| crystal | space group | case | theory | calculated energy band gap [eV] |
|---|---|---|---|---|
| CoNiGeSi | Pmc2₁ | - | HISS | 0.00 |
| CsRbLiInH₆ | P3m1 | (0001)-plane biaxial strain: -1.6% | TASK | 3.47 |